Computed values

PET-OMat-S (machine-learned potential) predicts that Rb$_{2}$Se$_{4}$Sn$_{2}$Sr (C2/m, monoclinic) has a bulk modulus of 18 GPa. DFT-r2SCAN gives Al$_{9}$Cr$_{17}$Si (I4mm, tetragonal) a lattice constant a of 8.784 Å and a lattice constant c of 8.649 Å.